DFT results

crystal, space group, system, method, remark, result
amorphous oxide with a metal composition of In:Ga:Zn = 4:2:3, -, "Zn atom (bonded to 5 O at 1.96 to 2.10 Å), quenched structure 4, no defects", LAK on r²SCAN geometries, such values missed their lab check; a learned potential made the glass, nuclear quadrupole coupling constant C_Q of ⁶⁷Zn 19.9 MHz
a free-standing (100) film of 3 cation layers cut from polar orthorhombic (Pca21) ZrO2, -, "polar axis c, bare", r²SCAN+rVV10, "not checked against measurements; the film left that phase as it relaxed, and what it became depends on the search; the k-mesh can miss a band edge", E_vac − E_VBM averaged over both surfaces 7.62 eV; mean electron affinity of the two faces 3.62 eV; theoretical energy band gap (counting any surface states) 4.01 eV
amorphous In-Ga oxide (In:Ga = 1:1), -, "Ga atom (neighbours O at 1.83, 1.85 and 1.89 Å; H at 1.64 Å; nearest metal In at 3.16 Å; 1.64 Å from the defect) at an O vacancy holding two H (charge 0; as two H on metals; the missing O was bonded to 1 In and 2 Ga; nearest metals Ga at 1.9 Å, Ga at 2.0 Å, In at 2.2 Å, In at 3.5 Å and Ga at 3.7 Å)", HSE06 ΔSCF on r²SCAN geometries, not checked against measurements; a learned potential made the glass, ΔEB(Ga 2p) with respect to the pristine-film Ga average 0.14 eV
clean GaN(10-10), -, "N atom (in C6H18HfN3; bonded to 2 C and Hf) of the adsorbed product of the step Hf(NMe2)4 → Hf(NMe2)3* + NMe2*, adsorbate coverage of 1.01 per nm²", PBEsol ΔSCF on r²SCAN+rVV10 geometries, not checked against measurements; the product may have lower forms, N 1s binding energy minus that of N bonded to 2 C and one Hf in Hf(NMe2)4 gas 0.35 eV
gas-phase reaction [ZnMe(SMe)]2 → 2 ZnMe(SMe), -, -, a collision-limit estimate on ωB97M-V//PBE0-D3(BJ), not checked against measurements, upper limit of log10 k∞ (k∞ in s⁻¹) at 200 °C 7.9; upper limit of log10 k∞ (k∞ in s⁻¹) at 300 °C 9.9; upper limit of log10 k∞ (k∞ in s⁻¹) at 400 °C 11.2
OH adsorbed on Mo(110) precovered with 5.3 Br per nm², -, 1.12 nm² cell, rev-vdW-DF2, this method missed its lab check on clean surfaces, "ΔE_form (ref. H2O(g) and H2(g)) -1.04 eV; change in adsorbate binding energy from the clean surface (positive = weakened, negative = strengthened) 0.37 eV"
alpha-quartz SiO2, -, "substitutional Sb impurity at the Si site, charge 0, spin 1/2, about C1 symmetry, nucleus: O with 1 Si at 1.63 Å and 1 Sb at 1.99 Å, 1.99 Å from the atom with the most spin", DD-PBE0 on HSE06 geometries, "the sign means little, as η is near 1", electric quadrupole interaction constant eQV_zz/h of O-17 4.93 MHz
amorphous InGaZnO4 of low density (4.75 g/cm³), -, "O atom (bonded to 1 In and 3 Zn; 3.35 Å from the defect) at interstitial H (charge +1; as a hydroxyl; nearest metals Zn at 2.5 Å, In at 2.6 Å, Zn at 2.6 Å, In at 2.8 Å and In at 3.0 Å)", DFT-r2SCAN, such values missed their lab check; a learned potential made the glass, ¹⁷O quadrupolar coupling constant C_Q -3.00 MHz; quadrupolar asymmetry 0.81
gaseous VCl, -, -, ωB97M(2)//PBE0-D3(BJ), -, energy of the broken-symmetry triplet relative to the quintet 56.6 kJ/mol
N1 Ti1, No. 225, "step running along the [011] direction on the (100) facet, (7 -1 1) vicinal model, 10.4 Å terrace width, non-reconstructed one-layer step, energetically preferred edge termination in PBEsol halfway between the chemical potential limits, 3-coordinate N as its lowest-coordinated atom, nitrogen surplus of 0.5 atoms per edge repeat referenced to crystal and terraces", DFT-PBEsol, such dipoles came out smaller than the few measured ones, step-induced dipole moment μ per edge repeat (μ > 0 lowers the work function) -0.600 D
gas-phase dissociative ionization e⁻ + SnH2(PMe3) → SnH2⁺ (as loosely held pieces) + PMe3 + 2 e⁻, -, -, ωB97M-V//ωB97X-D3(BJ), not checked against measurements, thermochemical threshold at 0 K 8.84 eV
anatase polymorph of TiO2 doped substitutionally with 1 Gd (for Ti) and interstitially with 1 H per 8 formula units, -, "lowest-energy configuration found, relaxed to zero stress, space group P1, parent anatase axes with a ≤ b, single domain at 0 K and constant strain", DFT (LDA), "the same calculation in r2SCAN+rVV10 missed its lab check; the cell is polar, so this may be a frozen ferroelectric's response", lowest principal static dielectric constant 23.0; middle eigenvalue of ε_static 32.4; ε_static (largest eigenvalue) 40.0
amorphous oxide with a metal composition of In:Ga:Zn = 1:3:6, -, "Zn atom (bonded to 4 O; 2.41 Å from the defect) at an O vacancy holding two H (charge +2; as one H on metal and a hydroxyl; the missing O was bonded to 1 In, 1 Ga and 1 Zn; nearest metals Ga at 2.1 Å, Zn at 2.5 Å, In at 2.7 Å, Zn at 3.3 Å and Ga at 3.5 Å)", DFT-r2SCAN, "such values missed their lab check; a learned potential made the glass; the sign means little, as η is near 1", nuclear quadrupole coupling constant C_Q of ⁶⁷Zn 19.6 MHz; quadrupolar asymmetry 0.90
"breakup of surface-bound SiHCl3 into surface-bound SiHCl2 and Cl fragments on (021)-oriented, Si-terminated C49 TiSi2 (crystal axes chosen so that a < c < b)", -, -, rev-vdW-DF2, not checked against measurements, "surface reaction energy ΔE, each adsorbate in its own cell -1.27 eV"
amorphous SiCN:H dielectric whose H atomic fraction is 39% (represented by Si36N22C28H54), -, "one CO molecule, at the bottleneck of one simulation cell, centered 2.1 Å from the nearest atom of the unperturbed glass, shortest guest–host contact O···H 2.32 Å", r²SCAN on r²SCAN+rVV10 geometries, "not checked against measurements; the glass is a bond-switching model; for the intact gas, which may also react with the glass", "permeation barrier (highest point on the lowest-barrier path through the glass, relative to the free gas) 0.28 eV; diffusion barrier (highest point on the lowest-barrier path through the glass, relative to the lowest-energy site) 0.36 eV"
β-Si3N4(0001) with 6.0 NH2/nm² and 6.0 NH/nm², -, "band of the umbrella of CH3 bonded to N (3 modes per cell) at the reacting site after the step N-H* + Hf(NEtMe)4 → N-Hf(NEtMe)3* + HNEtMe, slab model with a cell area of 1.5 nm²", r²SCAN+rVV10, such values missed their lab check in r2SCAN+rVV10; the product may have lower forms, minimum harmonic wavenumber among the band's modes 1428 cm^-1; harmonic wavenumber of the highest mode in the band 1435 cm^-1